HSE06 ΔSCF on r2SCAN+rVV10 geometries run on bare h-La₂O₃(0001), O atom (bonded to C, and to La of the surface; one of 3 alike) of intact adsorbed Mo(CO)6, at a coverage of 0.83/nm² (remark: not checked against measurements; a bond of the surface opens; a little less sure, as it converged slowly) finished: core-level O 1s binding-energy shift (relative to O bonded to C in gaseous hexacarbonylmolybdenum) = -2.14 eV